First-principles data

Q: What does r²SCAN give for Mg$_{2}$Ir$_{3}$PtSi$_{4}$ (space group P$\bar{4}$m2)?
A: The orbital-resolved DOS at E$_{F}$ for Pt 5d (eV⁻¹ per Pt atom) is 0.18, the orbital-resolved DOS at E$_{F}$ for Ir 5d (eV⁻¹ per Ir atom) is 0.38 and the orbital-resolved DOS at E$_{F}$ for Si 3p (eV⁻¹ per Si atom) is 0.34.

Task: estimate the r²SCAN result for Pd$_{2}$GaAl$_{8}$ (space group C2/m).
Answer: orbital-resolved DOS at E$_{F}$ for Pd 4d (eV⁻¹ per Pd atom) 0.10, orbital-resolved DOS at E$_{F}$ for Ga 4s (eV⁻¹ per Ga atom) 0.099, orbital-resolved DOS at E$_{F}$ for Ga 4p (eV⁻¹ per Ga atom) 0.21 and orbital-resolved DOS at E$_{F}$ for Al 3p (eV⁻¹ per Al atom) 0.17